Simulation summary

When orthorhombic rubidium lithium mercury bromide (Rb2LiHgBr5) (Cmc21, orthorhombic) is calculated with r²SCAN+rVV10, the E_form is -1.46 eV atom⁻¹.
When orthorhombic Zr3PdPt2Ga2Al (Amm2, orthorhombic) is calculated with r2SCAN, the unscreened Drude plasma energy is 3.07 eV, the minimum Drude plasma frequency over polarization directions is 0.87 eV, the lowest-energy plasmon is 15.83 eV, the solar absorptance of an opaque sample is 45 %, the VLT (10 nm film) is 16 % and the width of the hyperbolic region is 0.39 eV.
We ran r²SCAN+rVV10 on monoclinic potassium magnesium zirconium selenide (K2MgZrSe4) (P2/m, monoclinic) and found that its volume is 25.8 Å3/atom.
When cubic calcium palladium boride (Ca2Pd6B) (Fm-3m, cubic) is calculated with r2SCAN, the volume is 15.9 Å3/atom.
We ran r2SCAN on tetragonal Ag-Zn-Ga compound Ag5Zn4Ga (P4/mmm, tetragonal) and found that its free-carrier plasma frequency is 8.08 eV, its root-mean-square Fermi velocity is 13.4 ×10⁵ m/s, its bulk resistivity × electron mean free path is 10.4 ×10⁻¹⁶ Ω m², its min. plasma freq. is 7.57 eV, its maximum plasma energy ħω_p is 8.32 eV and its ρλ product along the best axis is 9.81 ×10⁻¹⁶ Ω m².
We ran r2SCAN on monoclinic NaGe(CO3)(PO4) (P21/m, monoclinic) and found that its electron effective mass m* is 0.71 mₑ.
We ran r2SCAN on orthorhombic Cr6BC3 (Amm2, orthorhombic) and found that its elastic modulus c44 is 182 GPa, its elastic modulus c55 is 171 GPa and its elastic modulus c66 is 146 GPa.
We ran r2SCAN on trigonal titanium manganese arsenide (TiMnAs2) (P-3m1, trigonal) and found that its magnetic moment at the Ti site is 0.35 Bohr magnetons, its magnetic moment at the Mn site is 3.78 Bohr magnetons and its magnetic moment at the As site is -0.08 Bohr magnetons.
When monoclinic cesium holmium thulium selenide (Cs2HoTmSe4) (P2/m, monoclinic) is calculated with r²SCAN+rVV10 shifted to the HSE06 gap (remark: 4f levels left out), the theoretical absorption edge offset above Eg is 0.77 eV, the direct optical absorption onset E_onset at 10 μm⁻¹ is 3.43 eV, the 589 nm absorption coefficient due to k-conserving transitions is 0.00 per μm and the maximum theoretical PV efficiency for a 0.5-micrometer-thick absorber (direct absorption only) is 1.6 %.
When Sc4As3Se (Pm-3m) is calculated with r2SCAN, the E_form is -1.69 eV atom⁻¹.
When trigonal Li-Rh-Al compound Li3Rh2Al4 (P-3m1, trigonal) is calculated with r2SCAN, the optical reflectivity R at 450 nm is 51 %, the optical reflectivity R at 550 nm is 54 %, the optical reflectivity R at 633 nm is 68 % and the optical reflectivity R at 650 nm is 71 %.
When monoclinic Hf-Cu-Zn compound Hf3Cu4Zn2 (C2/m, monoclinic) is calculated with r2SCAN, the Vzz at the Zn nucleus is 7.91 ×10²¹ V/m², the electric field gradient asymmetry η at the zinc nucleus is 0.05, the Zn NQCC (absolute value) is 23.3 MHz and the position of the highest-frequency peak in the zinc NQR spectrum is 7.00 MHz.